DFT results

amorphous oxide of In and Zn in the atomic ratio 1:2, In atom (bonded to 5 O; 3.85 Å from the defect) at an O vacancy holding one H (charge +1; as H on metal; the missing O was bonded to 2 In and 1 Zn; nearest metals Zn at 1.8 Å, In at 2.0 Å, In at 2.3 Å, In at 3.2 Å and Zn at 3.5 Å) / r²SCAN (remark: such values missed their lab check, which had only other elements; a learned potential made the glass) / ¹¹⁵In C_Q 162 MHz / EFG asymmetry parameter η 0.65
reaction H2O* + I* → HI* + OH* on Mo(110) precovered with 6.2 I per nm², surface cell area 1.12 nm² / harmonic transition-state theory on rev-vdW-DF2 (remark: this method missed its lab check on clean surfaces' barriers; the path may rise further; only an estimate, as no saddle converged) / log₁₀(k_1/s⁻¹), forward step, per site with θ = 1 for each adsorbed reactant, T = 200 °C 0.7 / log₁₀(k_1/s⁻¹), forward step, per site with θ = 1 for each adsorbed reactant, T = 300 °C 2.6 / log₁₀(k_1/s⁻¹), forward step, per site with θ = 1 for each adsorbed reactant, T = 400 °C 3.9 / log₁₀(k_−1/s⁻¹), reverse step, per site with θ = 1 for each reacting adsorbate, T = 300 °C 10.6
the reaction CO* → C* + O* on Si-terminated NiSi2(111) precovered with 7.8 CO per nm², 1.15 nm² cell / RPBE//rev-vdW-DF2 (remark: the layer has a lower arrangement that the search missed; the surface itself rearranges; the layer is metastable) / E_TS relative to the gas-phase reactant 1.79 eV / transition-state energy relative to that on the clean surface, both referenced to the gas phase 0.02 eV
1.3×10²¹ cm⁻³ Se-doped SiC (polytype 4H, P63mc, C-site dopant fraction 2.78%), neutral charge state, periodic dopant images, hexagonal site coordinated by 4 Si, cell held at the pristine r2SCAN lattice, point symmetry m (Cs), SOC neglected / HSE06 on r2SCAN geometries (remark: not checked against measurements; another form is close in energy, and other methods may prefer it) / calculated gap between occupied and unoccupied bands of the doped supercell at the sampled k-points 0.723 eV
zinc-blende GaP (F-43m), Cd on Ga's site next to a vacancy of P, charge +1, spin 1/2, about Cs symmetry, nucleus: Cd with 3 P at 2.49 Å, part of the defect, 3.96 Å from the atom with the most spin / HSE (remark: this charge is never the stable one; the isotropic part lacks core polarization) / A_iso(¹¹¹Cd) -79.2 MHz / anisotropic ¹¹¹Cd hyperfine coupling constant b (A∥ = a + 2b) -26.7 MHz
fluorine-terminated silicon (100) in the 2×1 reconstruction (one F at each end of every dimer), one impact of a neutral 75 eV Ar atom, normal incidence, aimed 0.1 Å from the highest atom (F), path passing 0.11 Å from F 1.5 Å above the top and 0.60 Å from Si at the top, slab at 0 K / PBEsol on r2SCAN geometries (remark: not checked against measurements; an atom ended towards the impact's periodic image; the slab is thin for this impact; not converged with the k-mesh; one trajectory, not a mean) / E(relaxed slab) + E(departed species at rest) − E(initial slab) − E(free projectile) 15.43 eV
TaSi2 (P6222), C40 structure, in shear on (0001) along [-12-10], other stresses relaxed / r²SCAN / stored elastic energy under 1.4% shear deformation 1.3 meV/atom / stored elastic energy under 3.5% shear deformation 8.3 meV/atom / stored elastic energy under 7% shear deformation 32.7 meV/atom / stored elastic energy under 10.5% shear deformation 72.5 meV/atom / stored elastic energy under 14% shear deformation 125.6 meV/atom / stored elastic energy under 17.5% shear deformation 188.9 meV/atom
anatase TiO2 co-doped with 1 Al and 1 P on Ti sites per 16 formula units, lowest-energy config. found, stress σ = 0, s.g. P1, ideal anatase axes a ≤ b / GGA-PBEsol (remark: not checked against measurements; includes local shifts around the defects) / average Ti polar off-centering along a 0.017 Å / site-averaged Ti polar displacement δ_c 0.009 Å
gallium(III) nitride (GaN), N monovacancy neighboring Ca on the Ga site, charge 0, atom: Ga with 3 N at 1.92 to 1.96 Å, 1.9 Å from the defect / HSE06 ΔSCF on r2SCAN geometries (remark: such values missed their lab check, which had only other elements) / Ga 2p core-level binding energy shift from the defect-free crystal 0.27 eV
hafnium orthosilicate (HfSiO4) (No. 141), Y on the Hf site neighboring B on the Si site, charge -1, spin 1/2, about Cs symmetry, nucleus: O with 1 Si at 1.63 Å and 2 Hf at 2.12 to 2.24 Å, 4.56 Å from the atom with the most spin, mean of 2 alike / DD-PBE0 on HSE06 geometries (remark: the sign means little, as η is near 1) / ¹⁷O nuclear quadrupole coupling e²Qq/h -2.79 MHz
gallium adatom on a free-standing trigonal-prismatic (2H) MoTe2 monolayer / r2SCAN+rVV10 (remark: not checked against measurements) / ΔH_f (neutral, Δμ_Ga = 0, bulk Ga reference) 1.64 eV
Sc-Al compound ScAl (No. 221), bound Ar–vacancy pair, with the vacancy on the Al site,, Ar coordination: 8 Sc + 1 Al / r²SCAN / Ar Bader charge -0.37 e / volume of the Ar atom's Bader basin 18.4 Å^3
amorphous oxide of In and Ga in the atomic ratio 1:5, O atom (bonded to 3 Ga; 3.89 Å from the defect) at interstitial H (charge -1; as H on metal; nearest metals Ga at 1.6 Å, Ga at 2.9 Å, In at 3.4 Å, In at 3.4 Å and Ga at 3.5 Å) / LAK on r2SCAN geometries (remark: such values missed their lab check; a learned potential made the glass; usually not the lowest form at this charge) / NQCC C_Q for ¹⁷O 4.91 MHz
bare In0.5Ga0.5As(110), etch step *AsH + HCl(g) → Cl (on 1 In) + *AsH-H (HCl splitting its H-Cl bond; once the site has reacted with 1 HCl), 1.46 nm² cell / HSE06-D3(BJ)//r2SCAN+rVV10 (remark: its k-points omit Γ, so the gap may be too wide; the alloy is an ordered stand-in) / calculated E_gap (thin slab, incl. surface states, before reaction) 2.02 eV / highest occupied level of the slab relative to the vacuum level before reaction -5.85 eV / lowest unoccupied orbital energy of the initial slab on the absolute vacuum scale -3.83 eV / calculated transition-state bandgap of the thin slab with surface states 2.01 eV / calculated thin-slab energy gap with the products still on the surface, taking surface states into account 1.97 eV
aluminum nitride (AlN), Ru on the Al site, charge 0, spin 1/2, about C1 symmetry, nucleus: Al with 4 N at 1.88 to 1.89 Å, 3.15 Å from the atom with the most spin / DD-PBE0 on HSE06 geometries / ²⁷Al nuclear quadrupole coupling constant (NQCC) -1.71 MHz / spin-up minus spin-down electron count in the atom's Voronoi cell 0.007 electrons
individual Mg adatom at the Ru(0001) B-step with triangular microfacets / transition-state theory on PBEsol (remark: the same calculation in r2SCAN+rVV10 missed its lab check on barriers; only a scale, as the barrier is under 3 kT) / terrace diffusion hop rate per path at 25 °C 1.5e+11 s⁻¹ / terrace diffusion hop rate per path at 100 °C 2.6e+11 s⁻¹ / terrace diffusion hop rate per path at 250 °C 4.9e+11 s⁻¹ / terrace diffusion hop rate per path at 400 °C 6.9e+11 s⁻¹